Compound  Symmetry  System  Functional  Result
VW3O8  Immm  -3.6% uniaxial strain along [001]  HSE06  total magnetic moment per atom 0.08 μB per atom
MgZrNi2  P42/mmc  -  EAM (force field)  S-wave velocity of the polycrystalline material 2.499 km s⁻¹; elastic Debye temperature θ_D 329.0 K
KAgPtF6  P312  -  r2SCAN  volume per atom 17.5 A^3/atom
ordered Hg0.2Mg0.8Se0.4Te0.6  R3m  uniaxial strain ε = -0.8% along [11-20]  r2SCAN  lattice parameter c 54.53 Å; volumetric mass density 4.498 g/cc; average nearest-neighbour interatomic distance 2.694 Å; min. Hg–1NN distance 2.680 Å; maximum distance from Hg to its first-shell neighbors 2.796 Å; average strain perpendicular to the loading direction 0.264 %